Y2FeGa8 in P4/mmm by r²SCAN → number of electrons in occupied 4d states per Y atom 2.5, centre of gravity of the occupied Y 4d states with respect to the Fermi energy -2.80 eV, number of electrons in occupied 3d states per Fe atom 6.9, centre of gravity of the occupied Fe 3d states with respect to the Fermi energy -2.34 eV, number of electrons in occupied 4s states per Ga atom 1.1, centre of gravity of the occupied Ga 4s states with respect to the Fermi energy -6.37 eV
MgBeTe2 in I-42d by r²SCAN+rVV10 → number of electrons in occupied 5s states per Te atom 1.6, occupied Te 5s band center relative to the valence band maximum -10.55 eV, number of electrons in occupied 5p states per Te atom 4.7, occupied Te 5p band center relative to the valence band maximum -2.04 eV
Au2PdSn in F-43m by r²SCAN → number of electrons in occupied 5d states per Au atom 9.7, centre of gravity of the occupied Au 5d states with respect to the Fermi energy -4.66 eV, number of electrons in occupied 4d states per Pd atom 9.4, centre of gravity of the occupied Pd 4d states with respect to the Fermi energy -2.71 eV, number of electrons in occupied 5s states per Sn atom 1.6, centre of gravity of the occupied Sn 5s states with respect to the Fermi energy -7.44 eV
SrLaNi4Si2 in P-6m2 by r²SCAN → number of electrons in occupied 5d states per La atom 2.1, centre of gravity of the occupied La 5d states with respect to the Fermi energy -2.50 eV, number of electrons in occupied 4f states per La atom 0.2, centre of gravity of the occupied La 4f states with respect to the Fermi energy -1.83 eV, number of electrons in occupied 3d states per Ni atom 8.9, centre of gravity of the occupied Ni 3d states with respect to the Fermi energy -2.04 eV
Rb2LiGaCl6 in P-3m1 by r²SCAN+rVV10 → number of electrons in occupied 4p states per Rb atom 6.0, occupied Rb 4p band center relative to the valence band maximum -8.64 eV, number of electrons in occupied 4s states per Ga atom 0.9, occupied Ga 4s band center relative to the valence band maximum -6.97 eV, number of electrons in occupied 4p states per Ga atom 1.6, number of electrons in occupied 3p states per Cl atom 5.6
TiVO4 in Pmn21 by r²SCAN+U → number of electrons in occupied 3d states per Ti atom 1.9, occupied Ti 3d band center relative to the valence band maximum -4.71 eV, number of electrons in occupied 3d states per V atom 2.9, occupied V 3d band center relative to the valence band maximum -3.81 eV, number of electrons in occupied 2p states per O atom 4.9, occupied O 2p band center relative to the valence band maximum -3.99 eV
C16H8Br2F4N2 in P-1 by r²SCAN+rVV10 → number of electrons in occupied 4p states per Br atom 4.9, occupied Br 4p band center relative to the valence band maximum -2.44 eV, number of electrons in occupied 2p states per F atom 5.2, occupied F 2p band center relative to the valence band maximum -6.23 eV
La2Rh5C3 in P4/mbm by r²SCAN → number of electrons in occupied 2p states per C atom 3.1, centre of gravity of the occupied C 2p states with respect to the Fermi energy -5.21 eV
V2FeB2 in P4/mbm by r²SCAN → number of electrons in occupied 3d states per V atom 3.9, centre of gravity of the occupied V 3d states with respect to the Fermi energy -2.49 eV, number of electrons in occupied 3d states per Fe atom 6.7, centre of gravity of the occupied Fe 3d states with respect to the Fermi energy -2.62 eV, number of electrons in occupied 2p states per B atom 2.7, centre of gravity of the occupied B 2p states with respect to the Fermi energy -4.09 eV
C4H12AlN in P21/c by r²SCAN+rVV10 → number of electrons in occupied 2p states per N atom 4.0, occupied N 2p band center relative to the valence band maximum -3.61 eV, number of electrons in occupied 1s states per H atom 0.8, occupied H 1s band center relative to the valence band maximum -3.63 eV, number of electrons in occupied 3p states per Al atom 1.3, occupied Al 3p band center relative to the valence band maximum -1.46 eV
Sr2InZrO6 in P21/c by r²SCAN → number of electrons in occupied 5s states per In atom 0.5, centre of gravity of the occupied In 5s states with respect to the Fermi energy -4.72 eV, number of electrons in occupied 5p states per In atom 0.7, centre of gravity of the occupied In 5p states with respect to the Fermi energy -2.84 eV, number of electrons in occupied 4d states per Zr atom 1.9, centre of gravity of the occupied Zr 4d states with respect to the Fermi energy -2.51 eV
C14H10Ag2N2O9 in C2/c by r²SCAN+rVV10 → number of electrons in occupied 4d states per Ag atom 9.8, occupied Ag 4d band center relative to the valence band maximum -1.74 eV, number of electrons in occupied 2p states per C atom 2.6, occupied C 2p band center relative to the valence band maximum -4.75 eV, number of electrons in occupied 2p states per O atom 4.6, occupied O 2p band center relative to the valence band maximum -3.57 eV
C11H21O2P in P-1 by r²SCAN+rVV10 → number of electrons in occupied 2p states per O atom 4.8, occupied O 2p band center relative to the valence band maximum -3.99 eV
LaYNi2Ge2 in P-3m1 by r²SCAN → number of electrons in occupied 3d states per Ni atom 8.9, centre of gravity of the occupied Ni 3d states with respect to the Fermi energy -1.71 eV, number of electrons in occupied 4s states per Ge atom 1.4, centre of gravity of the occupied Ge 4s states with respect to the Fermi energy -8.66 eV, number of electrons in occupied 4p states per Ge atom 3.2, centre of gravity of the occupied Ge 4p states with respect to the Fermi energy -2.47 eV
SbOSe in C2 by r²SCAN+rVV10 → number of electrons in occupied 4p states per Se atom 4.2, occupied Se 4p band center relative to the valence band maximum -3.10 eV
YPdIn2 in Cmcm by r²SCAN → number of electrons in occupied 4d states per Y atom 2.0, centre of gravity of the occupied Y 4d states with respect to the Fermi energy -2.20 eV, number of electrons in occupied 4d states per Pd atom 9.3, centre of gravity of the occupied Pd 4d states with respect to the Fermi energy -3.36 eV, number of electrons in occupied 5s states per In atom 1.1, centre of gravity of the occupied In 5s states with respect to the Fermi energy -6.03 eV
CuNiFe2Cr8S16 in R3m by r²SCAN → number of electrons in occupied 3d states per Cr atom 4.7, occupied Cr 3d band center relative to the valence band maximum -2.55 eV, number of electrons in occupied 3p states per S atom 4.7, occupied S 3p band center relative to the valence band maximum -3.67 eV
titanite-type NaTiO(PO4) by r²SCAN → number of electrons in occupied 3d states per Ti atom 1.9, occupied Ti 3d band center relative to the valence band maximum -2.82 eV, number of electrons in occupied 3p states per P atom 1.0, occupied P 3p band center relative to the valence band maximum -5.04 eV, number of electrons in occupied 2p states per O atom 5.0, occupied O 2p band center relative to the valence band maximum -2.38 eV
Ba3In4Sn4 in Immm by r²SCAN → number of electrons in occupied 5s states per Sn atom 1.5, centre of gravity of the occupied Sn 5s states with respect to the Fermi energy -7.11 eV, number of electrons in occupied 5p states per Sn atom 3.1, centre of gravity of the occupied Sn 5p states with respect to the Fermi energy -2.32 eV
U2PtCu3Si4 in P-4m2 by r²SCAN → number of electrons in occupied 3d states per Cu atom 9.7, centre of gravity of the occupied Cu 3d states with respect to the Fermi energy -3.79 eV, number of electrons in occupied 3p states per Si atom 3.0, centre of gravity of the occupied Si 3p states with respect to the Fermi energy -3.80 eV
Pd5Se2 in C2/c by r²SCAN → number of electrons in occupied 4d states per Pd atom 9.3, centre of gravity of the occupied Pd 4d states with respect to the Fermi energy -2.56 eV, number of electrons in occupied 4p states per Se atom 4.2, centre of gravity of the occupied Se 4p states with respect to the Fermi energy -5.15 eV
SrCu(SeO4)2 in P-1 by r²SCAN+U → number of electrons in occupied 3d states per Cu atom 9.1, occupied Cu 3d band center relative to the valence band maximum -3.08 eV, number of electrons in occupied 4p states per Se atom 1.4, occupied Se 4p band center relative to the valence band maximum -5.65 eV, number of electrons in occupied 2p states per O atom 4.9, occupied O 2p band center relative to the valence band maximum -2.59 eV
AmB4O7 in Pmn21 by r²SCAN → number of electrons in occupied 2p states per O atom 4.1, occupied O 2p band center relative to the valence band maximum -7.54 eV
Fe3V5O16 in P2 by r²SCAN+U → number of electrons in occupied 3d states per Fe atom 5.6, centre of gravity of the occupied Fe 3d states with respect to the Fermi energy -7.29 eV, number of electrons in occupied 3d states per V atom 2.9, centre of gravity of the occupied V 3d states with respect to the Fermi energy -4.89 eV, number of electrons in occupied 2p states per O atom 4.9, centre of gravity of the occupied O 2p states with respect to the Fermi energy -4.45 eV